Calculated properties

Compound, Symmetry, Method, G [GPa], Young's modulus (Y) [GPa]
Hf15SiO32, P1, r2SCAN, 76, 200
monoclinic CdIn4Sb4S, "Cm, monoclinic", r2SCAN+rVV10, 21, 54
cubic Cu23Sn6, "Fm-3m, cubic", r2SCAN, 31, 85
orthorhombic Mg2CdZnS4, "Pmn2_1, orthorhombic", r2SCAN, 22, 60
monoclinic MgHf3N4, "C2/m, monoclinic", r2SCAN, 178, 430
Ga4As3N, P-43m, r2SCAN, 52, 130
trigonal Ge5Te6, "P-31c, trigonal", r2SCAN, 16, 39
rhombohedral AgZn2Al, "R-3m, rhombohedral", r2SCAN+rVV10, 41, 108
triclinic Ag2ZnGeTeS3, "P1, triclinic", r2SCAN+rVV10, 18, 47
trigonal InGe2SbTe5, "P3m1, trigonal", r2SCAN+rVV10, 13, 36
monoclinic Sn7Ge16WO48, "C2, monoclinic", r2SCAN, 48, 119
tetragonal Ba4Mo3O10, "I4/mmm, tetragonal", r2SCAN+U, 58, 152
Ba24CrSn7O40, I-4, r2SCAN, 30, 73
hexagonal CoSn, "P6_3/mmc, hexagonal", r2SCAN, 58, 148
monoclinic Y3Zr4N8, "C2/m, monoclinic", r2SCAN, 140, 339
tetragonal Hf3P, "P4_2/n, tetragonal", r2SCAN, 81, 205
hexagonal scandium monotelluride (ScTe), "P6_3/mmc, hexagonal", r2SCAN, 34, 88
CdTi(BO3)2, R-3, r2SCAN, 69, 181
tetragonal TaMoB, "P4/mbm, tetragonal", r2SCAN, 169, 421
BaCu2SnSe4, Ama2, r2SCAN, 22, 55
cubic Mg3ZnSe4, "P-43m, cubic", r2SCAN, 20, 53
monoclinic Pt5Te4, "P2_1/c, monoclinic", LDA, 40, 110
CaAl2Si2-type BaMg2As2, "P-3m1, trigonal", r2SCAN+rVV10, 37, 90
triclinic Zn15NiW8O32, "P1, triclinic", r2SCAN+U, 45, 115
tetragonal Ba5Bi2O2, "P4/mmm, tetragonal", r2SCAN+rVV10, 17, 46
PrAuIn, P-62m, r2SCAN, 31, 83
cubic Fe7PtN2, "Fm-3m, cubic", r2SCAN, 82, 219
monoclinic Sc2O2(SO3), "P2_1/c, monoclinic", r2SCAN, 52, 133
orthorhombic ErWB4, "Pbam, orthorhombic", r2SCAN, 208, 483
AgSb2Te4, R-3m, r2SCAN+D4, 15, 39
monoclinic Sr3Ga2As4, "C2/c, monoclinic", LDA, 29, 72
BaPdIn2Si, I4mm, r2SCAN, 31, 79